First-principles data

GGA-PBE run on AlMgSc2(110) slab in Fm-3m, film thickness 7.3 Å finished: E_vac − E_F = 3.96 eV
PBE+D3(BJ) run on MoOS in P4/nmm, sheet, 2L finished: average DOS within approximately ±0.2 eV of the Fermi level = 0.552 states/eV per atom
LDA run on NiAs-type CrSb in P63/mmc, (11-20) surface, 8.0 Å film finished: E_vac − E_F = 4.75 eV
HSE06@PBE run on MoSeTe in Cm, sheet, layer number N = 1 (remark: doubtful) finished: IP = 5.59 eV
GGA-PBE run on HfZrSi2SeS in P4mm finished: length of lattice vector a = 3.541 angstrom, c-axis lattice parameter = 8.604 angstrom, ρ_calc = 6.724 g/cc, average nearest-neighbour interatomic distance = 2.639 angstrom, avg. distance from S to its 5 NNs = 2.801 angstrom, avg. distance from Se to its 5 NNs = 2.827 angstrom
GGA-PBEsol run on GeSe, sheet finished: EA = 3.42 eV
LDA run on Ti2PdNiSi2 in Pmc21 (remark: doubtful: it includes the strain energy of another functional's geometry) finished: formation energy per atom = -0.89 eV/atom
r²SCAN+SOC run on HfN5TiZr3 in R3m, neutral N vacancy (site 2 of 5), 40-atom host supercell finished: average DOS within approximately ±0.4 eV of the Fermi level = 0.328 states/eV per atom
GGA-PBE run on SeTeW in P63mc, sheet, layer number N = 1 (remark: doubtful: it includes the strain energy of another functional's geometry) finished: formation energy per atom = -0.29 eV/atom
HSE run on SSeZn2(11-20) slab in P3m1, film thickness 3.9 Å finished: calculated lowest direct bandgap = 3.967 eV
MACE-MPA-0 (machine-learned potential) run on Ag2BiInLi4 in R3m finished: volume = 19.1 Å3/atom
r²SCAN run on Lu4OS5(100) slab in C2, film thickness 4.9 Å finished: EA = 3.01 eV
GGA-PBE run on AgSeSnTe(11-20) slab in R3m, film thickness 4.2 Å finished: E_vac − E_F = 4.91 eV
optB86b-vdW run on 2H-Te2W in P63/mmc, sheet, 2L finished: energy of cleavage = 0.42 J/m2
GGA-PBEsol run on CdMg2O3SZn in Pm finished: directionally averaged hole effective mass (harmonic mean) = 0.522 m₀, G_Hill = 27.74 GPa, Young's modulus E in the Hill approximation = 76.11 GPa, maximum phonon frequency at Γ (simulation cell) = 523.9 cm^-1, ΔH_mix relative to Mg2CdZnO4 (Pm) and Mg2CdZnS4 (Pm) = 18.61 meV per atom, Hill-averaged Poisson ratio = 0.372
MACE-MPA-0 (machine-learned potential) run on tetragonal TlInTe2 in I4/mcm, Hg substituting for Tl, 1 in 8 finished: substitutional energy = 0.85 eV
GGA-PBE run on MoN3W2(11-20) slab in P-6m2, film thickness 7.1 Å (remark: doubtful: it includes the strain energy of another functional's geometry) finished: γ_surf = 1.94 J/m2
GGA-PBE run on Ag3Au in P63/mmc finished: volume = 17.9 Å3/atom
PBE+D3(BJ) run on HfSn2S4Se2 in Cm finished: length of lattice vector a = 13.58 angstrom, b lattice parameter = 3.691 angstrom, c-axis lattice parameter = 8.658 angstrom, ρ_calc = 5.523 g/cc, average nearest-neighbour interatomic distance = 2.594 angstrom, conventional unit-cell parameter β = 103.5 deg
r²SCAN run on ClK2PPb in Cmmm (remark: doubtful: the k-mesh, or the interpolation on it, may be too coarse) finished: volume = 33.5 Å3/atom
GGA-PBE run on As2CuNiSr(100) slab in I-4m2, film thickness 8.3 Å (remark: doubtful: it includes the strain energy of another functional's geometry) finished: γ_surf = 0.78 J/m2
LDA run on gamma′-AlCu3(100) slab, film thickness 8.3 Å (remark: doubtful: it includes the strain energy of another functional's geometry) finished: γ_surf = 1.69 J/m2
PBE+D3 run on CsLiO4S in P63, Ba on the Cs site, on 1 of 4 sublattice sites (remark: doubtful: it includes the strain energy of another functional's geometry) finished: substitutional energy = 1.49 eV
GGA-PBE run on WMoTe4 in P-6m2, neutral Mo vacancy, under -1.5% of biaxial strain in the (0001) plane, 24-atom cell, from the pure elements (remark: doubtful: it includes the strain energy of another functional's geometry) finished: E_form = 3.04 eV